Calculated properties

| Compound | System | Method | Remark | Solute segregation energy to the energetically preferred site from a substitutional site in bulk NiSi (negative if bound) [eV] |
|---|---|---|---|---|
| Co replacing Ni at the (101) twin boundary in NiSi with the MnP structure | 1 solute atom per 1.01 nm² | RPBE | not checked against measurements | 0.07 |